DFT results

compound & symmetry & functional & bulk elastic modulus [GPa] \\
\hline
NbIr5Al4 & P4/mmm & r2SCAN meta-GGA & 259 \\
LaCoRuGe2 & I-4m2 & r2SCAN meta-GGA & 120 \\
PdTa4S8 & P63/mmc & r2SCAN meta-GGA & 80 \\
Zr$_{6}$CuAs$_{2}$ & P$\bar{6}$2m & r2SCAN meta-GGA & 127 \\
La$_{2}$CuAu$_{3}$ & Pmm2 & r2SCAN meta-GGA & 82 \\
Ba2Ir2In & C2/c & r2SCAN meta-GGA & 61 \\
BaZrPd$_{2}$Sb$_{2}$ & P$\bar{3}$m1 & r2SCAN+rVV10 & 77 \\
tetragonal yttrium cobalt ruthenium silicide YCoRuSi2 & I-4m2, #119 & r2SCAN meta-GGA & 159 \\
BiAsSe & Pnma & r2SCAN+rVV10 & 35 \\
SrMgSF2 & P4mm & r2SCAN meta-GGA & 65 \\
ScHfRhZn & P4mm & r2SCAN meta-GGA & 117 \\
CuCd$_{2}$GaS$_{4}$ & Cm & r2SCAN meta-GGA & 64 \\
Y$_{2}$IrSn & P2$_{1}$/m & r2SCAN meta-GGA & 79 \\
Rb$_{2}$CaH$_{4}$ & I4/mmm & r2SCAN meta-GGA & 19 \\
C$_{12}$H$_{8}$AgF$_{6}$N$_{6}$P & P$\bar{1}$ & r2SCAN+rVV10 & 17 \\
ScAu$_{3}$ & I4/mmm & r2SCAN meta-GGA & 136 \\
LaRh6Ge4 & P-6m2 & r2SCAN meta-GGA & 190 \\
YAuGa & P63/mmc & r2SCAN meta-GGA & 96 \\
Rb$_{2}$SbCl$_{3}$F$_{2}$ & P$\bar{1}$ & r2SCAN+rVV10 & 21 \\
TaNiRhPt & I-4m2 & r2SCAN meta-GGA & 270 \\
SrPt$_{2}$Zn$_{2}$ & I4/mmm & r2SCAN meta-GGA & 99 \\
LaSc4Pd5 & P4/mmm & r2SCAN meta-GGA & 109 \\
NbIr$_{3}$ & Pm$\bar{3}$m & r2SCAN meta-GGA & 339 \\
ScPt$_{2}$Ga & Cmcm & r2SCAN meta-GGA & 160 \\